Simulation summary

an isolated pair of neutral Zr and Ru atoms, lowest electronic state found, classical scattering by the repulsive part of the potential, by centre-of-mass energy by scalar-relativistic CCSD(T) (remark: not checked against measurements; less sure, as one determinant describes the pair poorly) => momentum-transfer cross section at 100 eV 4.36 Å², momentum-transfer cross section at 300 eV 2.97 Å², momentum-transfer cross section at 1000 eV 1.74 Å², momentum-transfer cross section at 3000 eV 0.917 Å²
thermally driven ALD of molybdenum on molybdenum (110) with Mo(C5H7O2)3, O₂ and CH₃OH dosed in that order, doses: 10 Pa for 2 s then 100 Pa for 10 s then 100 Pa for 10 s, with 5 s purges, acac: acetylacetonate by a mean-field microkinetic model on r²SCAN+rVV10//rev-vdW-DF2 (worse than guessing on published processes) (remark: this model missed its lab check; the precursor already loosens a ligand as it lands; the model has no sink for the precursor's carbon, so any that stays limits growth; saturation is unsure, as dense layers rebuild the surface; no growth of Mo; that may be false, as this functional puts deposition too far uphill) => net number of Mo atoms deposited per unit area per cycle at 400 °C 0.054 atoms/nm²
gaseous MoO2I2, name: diiododioxomolybdenum by r²SCAN-D4//ωB97X-D3(BJ) (remark: not checked against measurements) => ionization energy without geometry relaxation 9.72 eV, first adiabatic ionization energy 9.82 eV, EA (adiabatic) 2.66 eV
unpassivated, adsorbate-free Si(001) surface, 2×1, reaction PCl3(g) → PCl2* + Cl* (dissociative adsorption; the two halves go to opposite ends of two neighbouring dimers) at whichever two nearby dimer atoms give the lowest path (bare Si and bare Si), periodic surface cell, 2.36 nm² by r²SCAN+rVV10 (remark: this method missed its lab check on barriers) => activation barrier from the adsorbed state 0.40 eV, energy of the transition state above the separated reactants -0.59 eV, Ea,rev 2.35 eV
TiRe (Pm-3m) by r²SCAN with spin–orbit coupling + Boltzmann transport (remark: the same calculation in r2SCAN missed its lab check) => phonon-limited electron mean free path at 295 K, calculated as ρλ divided by the phonon-limited resistivity 9.69 nm, electronic mean free path at 295 K, weighted by contribution to the current 10.5 nm
gas-phase dissociative ionization e⁻ + GeH2Me2 → GeH2Me + CH3⁺ + 2 e⁻ by ωB97M-V//ωB97X-D3(BJ) (remark: not checked against measurements) => thermochemical threshold at 0 K 13.09 eV
a 4-atom Cu cluster on bare GaN(10-10), unreacted with the surface by HSE06+D3(BJ)//r²SCAN+rVV10 (remark: the same calculation in r2SCAN+rVV10 missed its lab check; the flat form isn't level) => energy of the heaped or upright form less the flat-lying form 0.56 eV
a-InGaZnO (In:Ga:Zn = 5:1:3), In atom (with a share of the trapped electrons; neighbours O at 2.11, 2.14, 2.16 and 2.16 Å; nearest metal In at 2.80 Å; 5.32 Å from the defect) at interstitial H (charge -1; as a hydroxyl; nearest metals Ga at 2.4 Å, Ga at 2.6 Å, Zn at 2.6 Å, In at 2.7 Å and In at 2.8 Å) by r²SCAN (remark: such values missed their lab check, which had only other elements; a learned potential made the glass; it may ionize in a larger cell; metals trap two of the electrons, and in HSE06 such forms are almost never as stable as charge +1; includes a lasting rearrangement of the glass) => C_Q(¹¹⁵In) 211 MHz, quadrupole asymmetry parameter η 0.34